Calculated properties

[r2SCAN] monoclinic Al2PAs (space group C2/m), V_{Al}^{×} (next to 2 Al, 2 As and 4 P), 32-atom cell: average outward displacement of the defect's nearest neighbors = -0.063 Å, maximum displacement of a host atom from its unrelaxed position = 0.404 Å
[r2SCAN] tetragonal GaZn3Ag12 (space group P4/mmm), Zn_{Ag}^{×} (site 3 of 5), 32-atom cell: average outward displacement of the defect's nearest neighbors = -0.035 Å, maximum displacement of a host atom from its unrelaxed position = 0.056 Å
[PBEsol] TlMo2O2Cl7 (space group P-1), neutral Tl-on-Mo antisite (5-fold site), 24-atom cell: average outward displacement of the defect's nearest neighbors = 0.435 Å, maximum displacement of a host atom from its unrelaxed position = 1.149 Å
[r2SCAN] monoclinic Sn5Ag6 (space group C2/m), V_{Ag}^{×} (12-fold site), 33-atom cell: average outward displacement of the defect's nearest neighbors = 0.014 Å, maximum displacement of a host atom from its unrelaxed position = 0.453 Å
[HSE06] tetragonal Mg2STe (space group I-42d), V_{Mg}^{×}, 32-atom cell: average outward displacement of the defect's nearest neighbors = -0.173 Å, maximum displacement of a host atom from its unrelaxed position = 0.749 Å
[r2SCAN] monoclinic CoMnP6 (space group C2/m), V_{Mn}^{×}, 32-atom cell: average outward displacement of the defect's nearest neighbors = -0.024 Å, maximum displacement of a host atom from its unrelaxed position = 0.096 Å
[r2SCAN] cubic CoMnCrSi (space group F-43m), V_{Cr}^{×}, 32-atom cell (remark: doubtful: the cell may not be fully relaxed): average outward displacement of the defect's nearest neighbors = -0.273 Å, maximum displacement of a host atom from its unrelaxed position = 0.620 Å
[r2SCAN] rhombohedral AuRh3La2 (space group R-3m), V_{Rh}^{×}, 24-atom cell: average outward displacement of the defect's nearest neighbors = -0.004 Å, maximum displacement of a host atom from its unrelaxed position = 0.076 Å